Computed values

- oxygen vacancy in amorphous indium–gallium–zinc oxide (In:Ga:Zn atomic ratio 2:1:2): DFT (r2SCAN) (remark: a learned potential made the glass; not checked against measurements) SD across samples of the long-range migration barrier (from the deepest site), charge +2 0.15 eV
- interstitial H in amorphous In-Ga oxide (In:Ga = 1:5): HISS (remark: a learned potential made the glass; the activation energy is too high, to judge by measurements) SD across samples of the long-range migration barrier (from the deepest site), charge +1 0.18 eV
- missing oxygen atom in a low-density amorphous InGaZnO4 network of 5.53 g/cm³: DFT (r2SCAN) (remark: a learned potential made the glass; not checked against measurements) SD across samples of the long-range migration barrier (from the deepest site), charge +2 0.18 eV
- oxygen vacancy in amorphous gallium–zinc oxide (Ga:Zn atomic ratio 1:2): HISS (remark: a learned potential made the glass; not checked against measurements) SD across samples of the long-range migration barrier (from the deepest site), charge +2 0.33 eV
- an O vacancy in amorphous In-Ga oxide (In:Ga = 3:1): HISS (remark: a learned potential made the glass; not checked against measurements) SD across samples of the long-range migration barrier (from the deepest site), charge +2 0.33 eV
- an O vacancy in amorphous In-Ga-Zn oxide (In:Ga:Zn = 3:1:2): DFT (r2SCAN) (remark: a learned potential made the glass; not checked against measurements) SD across samples of the long-range migration barrier (from the deepest site), charge +2 0.15 eV
- a-Ga-Zn-O (Ga:Zn = 1:1) containing an H_i defect: hybrid DFT (HSE06) (remark: a learned potential made the glass; the activation energy is too high, to judge by measurements) SD across samples of the long-range migration barrier (from the deepest site), charge +1 0.07 eV
- interstitial H in amorphous In-Ga-Zn oxide (In:Ga:Zn = 1:3:6): HSE06 (relaxed in HSE06) (remark: a learned potential made the glass; the activation energy is too high, to judge by measurements) SD across samples of the long-range migration barrier (from the deepest site), charge +1 0.08 eV
- interstitial H in a non-crystalline In-Ga-Zn mixed oxide (In:Ga:Zn = 5:1:6 by moles of metal): hybrid DFT (HSE06) (remark: a learned potential made the glass; the activation energy is too high, to judge by measurements) SD across samples of the long-range migration barrier (from the deepest site), charge +1 0.08 eV
- interstitial H in amorphous In-Ga-Zn oxide (In:Ga:Zn = 1:3:2): HSE06 (relaxed in HSE06) (remark: a learned potential made the glass; the activation energy is too high, to judge by measurements) SD across samples of the long-range migration barrier (from the deepest site), charge +1 0.22 eV
- interstitial H in amorphous In-Ga oxide (In:Ga = 1:1): hybrid DFT (HSE06) (remark: a learned potential made the glass; the activation energy is too high, to judge by measurements) SD across samples of the long-range migration barrier (from the deepest site), charge +1 0.11 eV
- oxygen vacancy in amorphous indium–zinc oxide (In:Zn atomic ratio 1:5): HISS (remark: a learned potential made the glass; not checked against measurements) SD across samples of the long-range migration barrier (from the deepest site), charge +2 0.24 eV
- interstitial H in a non-crystalline In-Ga-Zn mixed oxide (In:Ga:Zn = 4:2:3 by moles of metal): DFT (r2SCAN) (remark: a learned potential made the glass; the activation energy is too high, to judge by measurements) SD across samples of the long-range migration barrier (from the deepest site), charge +1 0.15 eV
- oxygen vacancy in amorphous gallium–zinc oxide (Ga:Zn atomic ratio 1:5): DD-PBE0 (remark: a learned potential made the glass; not checked against measurements) SD across samples of the long-range migration barrier (from the deepest site), charge +2 0.15 eV
- an O vacancy in amorphous In-Zn oxide (In:Zn = 5:1): DD-PBE0 (remark: a learned potential made the glass; not checked against measurements) SD across samples of the long-range migration barrier (from the deepest site), charge +2 0.20 eV
- oxygen vacancy in amorphous indium–gallium oxide (In:Ga atomic ratio 1:2): HISS (remark: a learned potential made the glass; not checked against measurements) SD across samples of the long-range migration barrier (from the deepest site), charge +2 0.43 eV
- an O vacancy in amorphous In-Ga-Zn oxide (In:Ga:Zn = 5:1:3): hybrid DFT (HSE06) (remark: a learned potential made the glass; not checked against measurements) SD across samples of the long-range migration barrier (from the deepest site), charge +2 0.20 eV
- a-In-Zn-O (In:Zn = 1:1) containing an H_i defect: DFT (r2SCAN) (remark: a learned potential made the glass; the activation energy is too high, to judge by measurements) SD across samples of the long-range migration barrier (from the deepest site), charge +1 0.15 eV
- interstitial H in a non-crystalline In-Ga-Zn mixed oxide (In:Ga:Zn = 3:1:1 by moles of metal): HISS (remark: a learned potential made the glass; the activation energy is too high, to judge by measurements) SD across samples of the long-range migration barrier (from the deepest site), charge +1 0.17 eV
- an O vacancy in amorphous In-Ga-Zn oxide (In:Ga:Zn = 1:1:2): HSE06 (relaxed in HSE06) (remark: a learned potential made the glass; not checked against measurements) SD across samples of the long-range migration barrier (from the deepest site), charge +2 0.18 eV